- ZnSi4P4Br2 in R-3m, #166: r2SCAN+rVV10 magnetic moment 0.00 μB/atom
- YPtAs in F-43m: r2SCAN magnetic moment 0.00 μB/atom
- C1b MnPdSb: PBE magnetic moment 1.36 μB/atom [experiment: saturation moment per atom = 1.32 μB (C1b)]
- Ca4FeO5 in I4/mmm, #139: r2SCAN+U magnetic moment 0.00 μB/atom